Simulation summary

Crystal  Symmetry  Functional  Result
TlBa2Cr2F11  I4/mmm  r2SCAN+U  average spin moment per Cr atom including induced moments 3 μB
ScMg₂Pd₂Ga  Pmc2₁, no. 26  r²SCAN  formation enthalpy -0.66 eV per atom
TlAgCa2Cl6  R3  r2SCAN+rVV10  distance between the nearest calcium and chlorine atoms 2.69 Å; distance between the nearest silver and chlorine atoms 2.73 Å; distance between the nearest thallium and chlorine atoms 3.05 Å
Na₂Cu₂US₄  C2/m, no. 12  r²SCAN  EFG tensor eigenvalue Vzz for Na 0.53 ×10²¹ V/m²; Na quadrupolar asymmetry parameter ηQ 0.46; magnitude of the Na quadrupole coupling constant 1.34 MHz; highest nuclear quadrupole resonance frequency of sodium 0.693 MHz; EFG tensor eigenvalue Vzz for Cu 1.10 ×10²¹ V/m²; Cu quadrupolar asymmetry parameter ηQ 0.80
AgTa(AsO₄)₂  P-3m1, no. 164  r²SCAN  energy above the ground-state hull 75 meV/atom; atomisation energy per atom 4.91 eV per atom; D_calc 5.63 g/cc; heat of formation with spin-orbit effects included -1.632 eV per atom
ZrZn₁₂  I4/mmm, no. 139  r²SCAN  interband ε2 averaged over 800–2500 nm 33
C₉H₆N₂O₃  P2₁/c, no. 14  r2SCAN+SOC  SOC-corrected r2SCAN band gap 2.05 eV
BaAu₂Zn₃  P6/mmm, no. 191  r²SCAN  EFG tensor eigenvalue Vzz for Ba 16.8 ×10²¹ V/m²; Ba quadrupolar asymmetry parameter ηQ 0.00; magnitude of the Ba quadrupole coupling constant 95.7 MHz; highest nuclear quadrupole resonance frequency of barium 47.9 MHz; EFG tensor eigenvalue Vzz for Zn 5.63 ×10²¹ V/m²; Zn quadrupolar asymmetry parameter ηQ 0.58
Li₈Fe₄O₁₁  P1, no. 1  r2SCAN+U  occupation n_3d per Fe atom 5.7; barycentre of the filled part of the Fe 3d band referenced to the valence band edge Ev -5.60 eV; occupation n_2p per O atom 5.2; barycentre of the filled part of the O 2p band referenced to the valence band edge Ev -2.70 eV
C12H17PS3  P21  HSE06  theoretical band-gap energy 4.13 eV
KMoO₂(AsO₄)  Pnma, no. 62  r²SCAN  conduction-band density-of-states effective mass 6.0 m0; effective DOS Nc (T = 300 K) 3.7e+20 per cm³; energy difference between the first and second conduction bands 0.00 eV; mh* 5.2 m0; hole DOS effective mass 7.4 m0; Nv at 300 K 5e+20 per cm³
C₁₈H₁₆CoN₆O₂S₂  P-1, no. 2  r2SCAN+rVV10  modulus of rigidity (G) 6.4 GPa; elastic modulus (E) 17.0 GPa; lateral contraction ratio ν 0.34; D_calc 1.70 g/cc; bulk modulus (K) 12.9 GPa; Ranganathan–Ostoja-Starzewski anisotropy index 11